Within a constant relaxation time in r2SCAN with spin-orbit coupling, stannite Cu$_{2}$CdSnS$_{4}$ (temperature: 300, doping: 20) is found to have a CRTA Seebeck coefficient α at an n-type carrier density of 10²⁰ cm⁻³ and 300 K of -27 μV K⁻¹ and a constant-relaxation-time thermoelectric power for 10²⁰ holes/cm³ at 300 K of 213 μV K⁻¹.